According to PBEsol, for the best-conducting or the mean polarisation, MoNi8 (space group I4/mmm) (wavelength: 633, thickness: 10) (remark: above a zero of ε1 at 0.61 eV that is too damped to count) has an energy of the lowest-lying plasmon mode for the most conducting or the mean polarization of 12.30 eV.

According to r²SCAN, Cr4 Mn1 S8 Zn1 (space group F-43m, #216) has a density of 3.83 g/cm³, an energy above the lowest-energy combination of other phases of 1 meV per atom and a cohesive energy per atom of 4.11 eV per atom.

At the r²SCAN+rVV10 level, the (11-21) surface of Zn(OH)Cl (space group P63mc) shows a γ_surf of 0.45 J/m2.

According to r²SCAN+rVV10, the B1 Nb1 Ta1(101) surface (space group Cmcm, #63) has a work function φ of 4.55 eV.

According to anisotropic Eliashberg theory in r²SCAN, Sc2MgGa2 (space group P4/mbm) has an anisotropic Eliashberg Tc with the r2SCAN functional (incl. SOC correction, if any) of 0.5 K.

According to r²SCANh, B2 Be2 Ca1 F1 Na1 O6 (space group Cc, #9) has an optical dielectric constant of 2.50, a frequency of the softest optical mode at the Brillouin-zone center of 66 cm⁻¹ and a highest phonon frequency at Γ with the non-analytical term correction of 1439 cm⁻¹.

According to linear response in PBEsol, CaPd4P2 (space group P42/mnm) has a λ_e-ph of 0.47.

At the r²SCAN level, Hf3 Ir2 Mn1 (space group P-3m1, #164) shows a formation energy of -0.71 eV per atom.